First-principles data

Calculations on amorphous SiO2–P2O5–Al2O3 (81 mol% SiO2, 10.1 mol% P2O5, 8.9 mol% Al2O3) with r2SCAN+rVV10 (remark: a learned potential made the glass; the cells have voids) yield a harmonic heat capacity (100 K) of 0.263 J/(g K), a harmonic heat capacity (150 K) of 0.414 J/(g K), a harmonic heat capacity (200 K) of 0.540 J/(g K), a harmonic heat capacity (250 K) of 0.647 J/(g K), a harmonic heat capacity (300 K) of 0.736 J/(g K) and a harmonic heat capacity (400 K) of 0.874 J/(g K). Calculations on amorphous Ti58Nb19Al14La9 oxide with r2SCAN+rVV10 (remark: a learned potential made the glass) yield a harmonic heat capacity (500 K) of 0.697 J/(g K) and a harmonic heat capacity (600 K) of 0.724 J/(g K). With r2SCAN+rVV10, we obtain for amorphous SiO2–Al2O3–ZnO (83.6 mol% SiO2, 5.8 mol% Al2O3, 10.6 mol% ZnO) (remark: a learned potential made the glass; the cells have voids) a harmonic heat capacity (500 K) of 0.920 J/(g K) and a harmonic heat capacity (600 K) of 0.979 J/(g K). With r2SCAN+rVV10, we obtain for amorphous Si72C28 at 2.301 g/cm³ (remark: a learned potential made the glass) a harmonic heat capacity (100 K) of 0.244 J/(g K), a harmonic heat capacity (150 K) of 0.424 J/(g K), a harmonic heat capacity (200 K) of 0.567 J/(g K), a harmonic heat capacity (250 K) of 0.675 J/(g K), a harmonic heat capacity (300 K) of 0.755 J/(g K) and a harmonic heat capacity (400 K) of 0.860 J/(g K). With r2SCAN+rVV10, we obtain for amorphous Sn5Sb17Se78 (at.%) (remark: a learned potential made the glass) a harmonic heat capacity (500 K) of 0.279 J/(g K) and a harmonic heat capacity (600 K) of 0.280 J/(g K). With r2SCAN+rVV10, we obtain for amorphous Al2O3–ZrO2–TiO2 (38.9 mol% Al2O3, 54.2 mol% ZrO2, 6.9 mol% TiO2) (remark: a learned potential made the glass) a harmonic heat capacity (500 K) of 0.724 J/(g K) and a harmonic heat capacity (600 K) of 0.756 J/(g K). Calculations on amorphous Ta2O5–SiO2–TeO2 (37 mol% Ta2O5, 13.7 mol% SiO2, 49.3 mol% TeO2) with r2SCAN+rVV10 (remark: a learned potential made the glass) yield a harmonic heat capacity (500 K) of 0.391 J/(g K) and a harmonic heat capacity (600 K) of 0.406 J/(g K). Calculations on amorphous Ge17Sb34Se49 (at.%) with r2SCAN+rVV10 (remark: a learned potential made the glass) yield a harmonic heat capacity (500 K) of 0.266 J/(g K) and a harmonic heat capacity (600 K) of 0.267 J/(g K). With r2SCAN+rVV10, we obtain for amorphous In6Se67S27 (remark: a learned potential made the glass) a harmonic heat capacity (100 K) of 0.246 J/(g K), a harmonic heat capacity (150 K) of 0.293 J/(g K), a harmonic heat capacity (200 K) of 0.318 J/(g K), a harmonic heat capacity (250 K) of 0.332 J/(g K), a harmonic heat capacity (300 K) of 0.341 J/(g K) and a harmonic heat capacity (400 K) of 0.351 J/(g K). With r2SCAN+rVV10, we obtain for amorphous C51Si40N9 (mass density 2.881 g cm⁻³) (remark: a learned potential made the glass) a harmonic heat capacity (500 K) of 1.03 J/(g K) and a harmonic heat capacity (600 K) of 1.10 J/(g K). Calculations on amorphous HfO2–La2O3 (93.6 mol% HfO2, 6.4 mol% La2O3) with r2SCAN+rVV10 (remark: a learned potential made the glass) yield a harmonic heat capacity (500 K) of 0.322 J/(g K) and a harmonic heat capacity (600 K) of 0.332 J/(g K). With r2SCAN+rVV10, we obtain for amorphous Nb2O5–BaO–TeO2 (19 mol% Nb2O5, 10.7 mol% BaO, 70.2 mol% TeO2) (remark: a learned potential made the glass) a harmonic heat capacity (100 K) of 0.189 J/(g K), a harmonic heat capacity (150 K) of 0.265 J/(g K), a harmonic heat capacity (200 K) of 0.321 J/(g K), a harmonic heat capacity (250 K) of 0.363 J/(g K), a harmonic heat capacity (300 K) of 0.394 J/(g K) and a harmonic heat capacity (400 K) of 0.434 J/(g K).